First-principles data

Task: estimate the B2GP-PLYP-D3(BJ)//ωB97X-D3(BJ) result for the gas-phase dissociative ionization e⁻ + AlCl2(OH) → AlCl2⁺ + OH + 2 e⁻ (remark: not checked against measurements).
Answer: thermochemical onset at 0 K 13.20 eV

Task: estimate the B2GP-PLYP-D3(BJ)//ωB97X-D3(BJ) result for the gas-phase dissociative electron attachment e⁻ + RhMeF2 → RhF2 + CH3⁻ (remark: not checked against measurements).
Answer: thermochemical onset at 0 K 1.85 eV

Q: What does ωB97M-V//ωB97X-D3(BJ) give for the dissociative attachment process e + SeO₂Cl₂ → Cl + SeO₂Cl⁻ in the gas phase (remark: not checked against measurements)?
A: The thermochemical onset at 0 K is -2.53 eV.

Task: estimate the PBE0-D3(BJ)//ωB97X-D3(BJ) result for the dissociative attachment process e + SiH(OH)₃ → H + Si(OH)₃⁻ in the gas phase (remark: not checked against measurements).
Answer: thermochemical onset at 0 K 2.70 eV

Q: What does CCSD(T)//ωB97X-D3(BJ) give for the gas-phase dissociative ionization e⁻ + EtC≡CEt → CH3CH2CC + C2H5⁺ + 2 e⁻ (parent molecule: 3-hexyne)?
A: The thermochemical onset at 0 K is 13.38 eV.

Task: estimate the CCSD(T)//ωB97X-D3(BJ) result for ion-pair dissociation of gaseous BCl into B⁺ and Cl⁻ by electron impact (remark: not checked against measurements).
Answer: thermochemical onset at 0 K 9.92 eV

Task: estimate the CCSD(T)//ωB97X-D3(BJ) result for dissociative ionization of gas-phase NiCl₂(AsH₃) by electron impact to give NiCl(AsH₃)⁺ + Cl + 2e⁻ (remark: not checked against measurements).
Answer: thermochemical onset at 0 K 11.25 eV

Q: What does ωB97M-V//ωB97X-D3(BJ) give for the reaction HfO(OH)(g) + e⁻ → HfO⁺(g) + OH(g) + 2e⁻ (remark: not checked against measurements)?
A: The thermochemical onset at 0 K is 12.58 eV.

Task: estimate the CCSD(T)//ωB97X-D3(BJ) result for the reaction V(OH)₂(g) + e⁻ → V(OH)(g) + OH⁻(g) (remark: not checked against measurements).
Answer: thermochemical onset at 0 K 3.64 eV

Task: estimate the ωB97M-V//ωB97X-D3(BJ) result for the gas-phase ion-pair formation e⁻ + AlH(iPr) → AlH⁻ + iPr⁺ + e⁻ (remark: not checked against measurements).
Answer: thermochemical onset at 0 K 8.57 eV

Q: What does ωB97M-V//ωB97X-D3(BJ) give for the gas-phase dissociative ionization e⁻ + AlHMe2 → AlHMe⁺ + CH3 + 2 e⁻ (remark: not checked against measurements)?
A: The thermochemical onset at 0 K is 10.07 eV.

Q: What does PBE0-D3(BJ)//ωB97X-D3(BJ) give for the gas-phase dissociative ionization e⁻ + tBu-dad → (CH3)3CNCH⁺ + (CH3)3CNCH + 2 e⁻ (parent molecule: 1,4-di-tert-butyl-1,4-diazabutadiene)?
A: The thermochemical onset at 0 K is 9.78 eV.

Q: What does B2GP-PLYP-D3(BJ)//ωB97X-D3(BJ) give for the gas-phase dissociative ionization e⁻ + Co(MeCp)(CO) → Co(CO)⁺ + MeCp + 2 e⁻ (remark: not checked against measurements; spin-contaminated)?
A: The thermochemical onset at 0 K is 10.64 eV.

Q: What does r²SCAN-D4//ωB97X-D3(BJ) give for the gas-phase ion-pair formation e⁻ + GaCl(OiPr) → GaCl⁻ + OiPr⁺ (rearranged) + e⁻ (remark: not checked against measurements)?
A: The thermochemical onset at 0 K is 6.98 eV.

Task: estimate the CCSD(T)//ωB97X-D3(BJ) result for the gas-phase dissociative electron attachment e⁻ + SnMe2(NH2)2 → SnMe2(NH2)⁻ + NH2 (remark: not checked against measurements).
Answer: thermochemical onset at 0 K 1.57 eV

Q: What does CCSD(T)//ωB97X-D3(BJ) give for the gas-phase dissociative ionization e⁻ + Ir(C2H4)(CO) → Ir(CO) + C2H4⁺ + 2 e⁻ (remark: not checked against measurements)?
A: The thermochemical onset at 0 K is 12.05 eV.